Computed values

Q: What does DFT-PBEsol give for Zn2SnSiO6 (space group R3)?
A: The low-frequency dielectric constant is 15.8.

Q: What does DFT-PBEsol give for CsKS (space group F-43m)?
A: The low-frequency dielectric constant is 7.2.

Task: estimate the DFT-PBEsol result for Rb2NaInBr4 (space group P2/m).
Answer: low-frequency dielectric constant 9.5

Q: What does DFT-PBEsol give for YGe2TaO8 (space group I-4m2)?
A: The low-frequency dielectric constant is 14.8.

Task: estimate the DFT-PBEsol result for InAl4PAs4 (space group R3m) ([0001] axis strained uniaxially by +0.75%) (remark: doubtful).
Answer: low-frequency dielectric constant 12.3

Q: What does DFT-PBEsol give for Sr2Bi2O7 (space group Imma) (remark: doubtful)?
A: The low-frequency dielectric constant is 24.1.

Q: What does DFT-r2SCAN give for K2NaRhH6 (space group P-3m1)?
A: The low-frequency dielectric constant is 5.6.

Task: estimate the DFT-r2SCAN result for Cs2CaCd2Se4 (space group C2/m) (-2% biaxial strain in the (010) plane).
Answer: low-frequency dielectric constant 9.9

Task: estimate the DFT-r2SCAN result for BaSrZn4O6 (space group C2/m).
Answer: low-frequency dielectric constant 28.8

Task: estimate the DFT-r2SCAN result for Mg2Zn2S3Se (space group Pm) (+1.6% uniaxial strain along [010], other dimensions held).
Answer: low-frequency dielectric constant 7.8

Q: What does DFT-PBEsol give for KRbCl2F2 (space group Cmcm)?
A: The low-frequency dielectric constant is 8.6.

Task: estimate the DFT-r2SCAN result for ordered Y2Se2.5S0.5 (space group P-1).
Answer: low-frequency dielectric constant 16.9